DFT results

Cu (Fm-3m), decohesion at a (111) layer of sulfur atoms substituting for copper, 4.52 S per nm² or 1 per 4 primitive cells of the plane, neutral cell, cut between atomic planes 2.06 Å apart by RPBE on rescaled r2SCAN geometries (remark: not checked against measurements) → change in the rigid work of separation per S atom (from the pure crystal's) -1.14 eV, peak traction (in rigid separation, estimated at r2SCAN's peak opening) 12.2 GPa, relative change in the peak traction (from the pure crystal's, estimated at r2SCAN's peak opening) -29.9 %